Calculated properties

r2SCAN meta-GGA predicts that SiGe (F-43m) with Bi on 6.25% of the Ge sites (1.5×10²¹ cm⁻³) (ordered alloy, periodic array of neutral dopants, at the undoped r2SCAN lattice) (remark: not checked against measurements) has a spin-orbit-induced change in the band-filling energy EF − Ec of the undoped host at equivalent rigid-band electron doping of 0.000 eV.
r2SCAN meta-GGA predicts that germanium (space group Fd-3m) with a substitutional aluminum concentration of 1.4×10²¹ atoms/cm³ (3.12 at.%) (periodic array of neutral dopants, at the undoped r2SCAN lattice, conduction band edge taken at L) (remark: not checked against measurements) has a (E_VBM − EF)_SOC − (E_VBM − EF)_noSOC for the rigid-band pristine host with the same number of holes of 0.092 eV.
r2SCAN meta-GGA predicts that arsenic-doped Si₃Ge (P-4m2) containing 7.5×10²⁰ cm⁻³ of substitutional As_Si (2.08% of that sublattice) (ordered alloy, periodic array of neutral dopants, site beside 2 Si and 2 Ge, at the undoped r2SCAN lattice, site symmetry mm2) (remark: not checked against measurements; another form is close in energy, and other methods may prefer it) has a spin-orbit-induced change in the band-filling energy EF − Ec of the undoped host at equivalent rigid-band electron doping of 0.000 eV.
r2SCAN meta-GGA gives 4H-SiC (space group P6₃mc) with 0.781% of the C atoms replaced by As (3.8×10²⁰ cm⁻³) (periodic array of neutral dopants, site beside 4 Si (hexagonal), at the undoped r2SCAN lattice, site symmetry 3m) (remark: not checked against measurements; another form is close in energy, and other methods may prefer it) a spin-orbit-induced change in the band-filling energy EF − Ec of the undoped host at equivalent rigid-band electron doping of 0.000 eV.
r²SCAN on r²SCAN+rVV10 geometries predicts that arsenic-doped 2H-MoS₂ (P63/mmc) at a doping concentration of 2.3×10²¹ cm⁻³ (6.25% of S sites) (bulk layered crystal, periodic array of neutral dopants, at the undoped r2SCAN+rVV10 lattice) (remark: not checked against measurements) has a (E_VBM − EF)_SOC − (E_VBM − EF)_noSOC for the rigid-band pristine host with the same number of holes of -0.013 eV.
r2SCAN meta-GGA gives P42/mnm SnO₂ containing 5.7×10²⁰ F atoms/cm³ in place of 1.04% of the O atoms (periodic array of neutral dopants, at the undoped r2SCAN lattice) (remark: not checked against measurements) a spin-orbit-induced change in the band-filling energy EF − Ec of the undoped host at equivalent rigid-band electron doping of -0.001 eV.
r2SCAN meta-GGA predicts that SnO₂ (P42/mnm) with a substitutional molybdenum concentration of 1.7×10²¹ cm⁻³ (6.25% of the tin positions) (periodic array of neutral dopants, at the undoped r2SCAN lattice) (remark: not checked against measurements; dopant states pin the Fermi level, so the carrier count is an estimate) has a spin-orbit-induced change in the band-filling energy EF − Ec of the undoped host at equivalent rigid-band electron doping of 0.000 eV.
r2SCAN meta-GGA predicts that SiGe:B (F-43m, N_B = 2.2×10²⁰ cm⁻³, 0.926% of Ge sites) (ordered alloy, periodic array of neutral dopants, at the undoped r2SCAN lattice) (remark: not checked against measurements) has a (E_VBM − EF)_SOC − (E_VBM − EF)_noSOC for the rigid-band pristine host with the same number of holes of 0.051 eV.
r2SCAN meta-GGA gives SiGe:Ga (F-43m, [Ga] = 1.5×10²¹ cm⁻³, 6.25% of the Si sublattice) (ordered alloy, periodic array of neutral dopants, at the undoped r2SCAN lattice) (remark: not checked against measurements) a (E_VBM − EF)_SOC − (E_VBM − EF)_noSOC for the rigid-band pristine host with the same number of holes of 0.056 eV.
r2SCAN meta-GGA gives Sb-doped 4H-SiC (P6₃mc, 1.3×10²¹ cm⁻³, 2.78% of C sites substituted) (periodic array of neutral dopants, site beside 4 Si (hexagonal), at the undoped r2SCAN lattice, site symmetry 3m) (remark: not checked against measurements; another form is close in energy, and other methods may prefer it) a spin-orbit-induced change in the band-filling energy EF − Ec of the undoped host at equivalent rigid-band electron doping of 0.000 eV.
r2SCAN meta-GGA predicts that Be-doped GaN (P63mc, 6.25% of Ga sites substituted, 2.7×10²¹ cm⁻³) (periodic array of neutral dopants, at the undoped r2SCAN lattice) (remark: not checked against measurements) has a (E_VBM − EF)_SOC − (E_VBM − EF)_noSOC for the rigid-band pristine host with the same number of holes of 0.002 eV.
r2SCAN meta-GGA gives Ge (Fd-3m) doped with 1.56 at.% substitutional Sb (6.8×10²⁰ cm⁻³) (periodic array of neutral dopants, at the undoped r2SCAN lattice, conduction band edge taken at L) (remark: not checked against measurements) a spin-orbit-induced change in the band-filling energy EF − Ec of the undoped host at equivalent rigid-band electron doping of 0.000 eV.